Calculated properties

r2SCAN+rVV10 gives an SnS-type monolayer of SnS (at -1% biaxial strain, in a form with the polar displacement turned along the zigzag axis, on the polar form's lattice) (remark: not checked against measurements) an E − E_polar of 95.27 meV per 4-atom cell.